Calculated properties

Ga4TeSeS2 in P3m1, 1 + 1 superlattice; PET-OMat-S+D3(BJ) (machine-learned potential); E_form: -0.53 eV per atom
SnGeS2 in Pmc21, No. 26, 1 + 1 superlattice; rev-vdW-DF2; electron band mass: 0.32 m₀